DFT results

Q: What does r2SCAN+rVV10 with HSE06 band edges give for niobium disilicide (10-10) on a cadmium tin phosphide (110) substrate (remark: this method failed a lab check: a barrier's change between two metals on one substrate)?
A: The electron barrier is 0.419 eV and the hole barrier is 0.780 eV.

Task: estimate the r2SCAN with HSE06 band edges result for the titanium–beryllium telluride (001) interface (remark: this method failed a lab check: a barrier's change between two contacts on one III–V crystal; this method failed a lab check: a barrier's change between two nitrides or other such compounds on Si or Ge).
Answer: electron barrier 1.61 eV and hole barrier 0.797 eV

Q: What does r2SCAN+rVV10 with HSE06 band edges give for cubic lanthanum(100) on a lithium chloride (100) substrate (remark: this method failed a lab check: a barrier's change between two metals on one substrate)?
A: The electron barrier is 2.43 eV and the hole barrier is 5.46 eV.

Task: estimate the r2SCAN+rVV10 with HSE06 band edges result for copper(100) on a zinc antimonate (100) substrate, coincidence cell 2 (remark: this method failed a lab check: a barrier's change between two metals on one substrate).
Answer: electron barrier -0.196 eV and hole barrier 3.01 eV

Task: estimate the r2SCAN with HSE06 band edges result for the vanadium–germanium(111) interface.
Answer: electron barrier 0.678 eV and hole barrier -0.0249 eV

Task: estimate the r2SCAN+rVV10 with HSE06 band edges result for iridium oxide (100) on a hafnium silicate (101) substrate (remark: this method failed a lab check: a barrier's change between two metals on one substrate).
Answer: electron barrier 4.28 eV and hole barrier 3.01 eV

Q: What does r2SCAN+rVV10 with HSE06 band edges give for Ir(001) on Sr-ended SrZrO3(010) (orthorhombic perovskite structure)?
A: The electron barrier is 2.01 eV.

Task: estimate the r2SCAN+rVV10 with HSE06 band edges result for platinum diselenide (0001) on a KLaTe2(11-20) substrate (remark: this method failed a lab check: a barrier's change between two metals on one substrate).
Answer: electron barrier 1.47 eV and hole barrier 0.486 eV

Task: estimate the r2SCAN+rVV10 with HSE06 band edges result for Fm-3m Al(100) on C2/m Y2Si2O7(110) (remark: this method failed a lab check: a barrier's change between two metals on one substrate).
Answer: electron barrier 1.62 eV and hole barrier 4.99 eV

Q: What does r2SCAN with HSE06 band edges give for the calcium–beryllium telluride (110) interface (remark: this method failed a lab check: a barrier's change between two contacts on one III–V crystal; this method failed a lab check: a barrier's change between two nitrides or other such compounds on Si or Ge)?
A: The electron barrier is 0.451 eV and the hole barrier is 1.96 eV.

Task: estimate the r2SCAN+rVV10 with HSE06 band edges result for iron rhodium (100) on a magnesium oxide (100) substrate, coincidence cell 2 (remark: this method failed a lab check: a barrier's change between two metals on one substrate).
Answer: electron barrier 3.17 eV and hole barrier 3.52 eV

Q: What does r2SCAN+rVV10 with HSE06 band edges give for Nb3Al2C(110) on a tetragonal barium titanate (110) substrate (remark: this method failed a lab check: a barrier's change between two metals on one substrate)?
A: The electron barrier is 0.0480 eV and the hole barrier is 3.24 eV.

Q: What does r2SCAN with HSE06 band edges give for the zirconium–Ga2AsP(110) interface (remark: this method failed a lab check: a barrier's change between two contacts on one III–V crystal; this method failed a lab check: a barrier's change between two nitrides or other such compounds on Si or Ge)?
A: The electron barrier is 0.988 eV and the hole barrier is 0.820 eV.

Task: estimate the r2SCAN with HSE06 band edges result for the gold–aluminum phosphide (001) interface (remark: this method failed a lab check: a barrier's change between two contacts on one III–V crystal; this method failed a lab check: a barrier's change between two nitrides or other such compounds on Si or Ge).
Answer: electron barrier 0.985 eV and hole barrier 1.27 eV

Task: estimate the r2SCAN+rVV10 with HSE06 band edges result for nickel antimonide (0001) on a trigonal lanthanum oxide (0001) substrate (remark: this method failed a lab check: a barrier's change between two metals on one substrate).
Answer: electron barrier 1.70 eV and hole barrier 3.57 eV

Task: estimate the r2SCAN+rVV10 with HSE06 band edges result for monolayer SnSe on Sb(0001) (remark: this method failed a lab check: a barrier's change between two contacts, against spectra).
Answer: electron barrier 0.823 eV and hole barrier 0.722 eV

Task: estimate the r2SCAN+rVV10 with HSE06 band edges result for copper dialuminide (110) on an aluminum phosphate (0001) substrate (remark: this method failed a lab check: a barrier's change between two metals on one substrate).
Answer: electron barrier 2.67 eV and hole barrier 5.17 eV

Task: estimate the r2SCAN+rVV10 with HSE06 band edges result for Pnma Co2Si(100) on P42/nmc ZrO2(001) (remark: this method failed a lab check: a barrier's change between two metals on one substrate).
Answer: electron barrier 1.26 eV and hole barrier 4.44 eV

Task: estimate the r2SCAN+rVV10 with HSE06 band edges result for an iridium(001) coating on scandium phosphate (100).
Answer: electron barrier 2.84 eV

Q: What does r2SCAN+rVV10 with HSE06 band edges give for Pmmn Cu3Sn(001) on F-43m ZnSe(100) (remark: this method failed a lab check: a barrier's change between two metals on one substrate)?
A: The electron barrier is 1.30 eV and the hole barrier is 1.04 eV.

Q: What does r2SCAN with HSE06 band edges give for the scandium monosilicide–cadmium sulfide (0001) interface (remark: this method failed a lab check: a barrier's change between two contacts on one III–V crystal; this method failed a lab check: a barrier's change between two nitrides or other such compounds on Si or Ge)?
A: The electron barrier is -0.643 eV and the hole barrier is 2.81 eV.

Q: What does r2SCAN+rVV10 with HSE06 band edges give for LaCu2(10-11) on a hexagonal gallium nitride (10-10) substrate (remark: this method failed a lab check: a barrier's change between two metals on one substrate)?
A: The electron barrier is 1.26 eV and the hole barrier is 1.94 eV.

Q: What does r2SCAN+rVV10 with HSE06 band edges give for YPt2(110) on an aluminum antimonide (110) substrate (remark: this method failed a lab check: a barrier's change between two metals on one substrate)?
A: The electron barrier is 1.01 eV and the hole barrier is 0.542 eV.

Task: estimate the r2SCAN+rVV10 with HSE06 band edges result for LaPt2(110) on an AlGaN2(100) [wurtzite (11-20)] substrate (remark: this method failed a lab check: a barrier's change between two metals on one substrate).
Answer: electron barrier 1.93 eV and hole barrier 2.46 eV

Q: What does r2SCAN+rVV10 with HSE06 band edges give for titanium nitride (100) on a barium stannate (100) substrate (remark: this method failed a lab check: a barrier's change between two metals on one substrate)?
A: The electron barrier is -1.22 eV and the hole barrier is 3.80 eV.

Q: What does r2SCAN with HSE06 band edges give for the nickel germanide–zinc sulfide (001) interface (remark: this method failed a lab check: a barrier's change between two contacts on one III–V crystal; this method failed a lab check: a barrier's change between two nitrides or other such compounds on Si or Ge)?
A: The electron barrier is 1.56 eV and the hole barrier is 1.80 eV.

Q: What does r2SCAN+rVV10 with HSE06 band edges give for P63/mmc NbSe2(0001) on P63/mmc InSe(0001) (remark: this method failed a lab check: a barrier's change between two metals on one substrate)?
A: The electron barrier is 0.998 eV and the hole barrier is 0.123 eV.

Q: What does r2SCAN+rVV10 with HSE06 band edges give for titanium disilicide (111) (Fddd) on a tin dioxide (100) substrate, coincidence cell 2 (remark: this method failed a lab check: a barrier's change between two metals on one substrate)?
A: The electron barrier is -0.268 eV and the hole barrier is 3.12 eV.

Q: What does r2SCAN with HSE06 band edges give for the Gd5Si3–silicon(111) interface (remark: 4f levels left out)?
A: The electron barrier is 0.270 eV and the hole barrier is 0.849 eV.

Task: estimate the r2SCAN+rVV10 with HSE06 band edges result for NdMg2(111) on a boron arsenide (111)B substrate, coincidence cell 2 (remark: this method failed a lab check: a barrier's change between two metals on one substrate; 4f levels left out).
Answer: electron barrier 1.22 eV and hole barrier 0.538 eV

Q: What does r2SCAN+rVV10 with HSE06 band edges give for monolayer PtSe2 on Ir(111) (remark: this method failed a lab check: a barrier's change between two contacts, against spectra)?
A: The electron barrier is 1.14 eV and the hole barrier is 0.597 eV.

Task: estimate the r2SCAN+rVV10 with HSE06 band edges result for titanium(10-10) on a sodium iodide (100) substrate (remark: this method failed a lab check: a barrier's change between two metals on one substrate).
Answer: electron barrier 1.10 eV and hole barrier 3.37 eV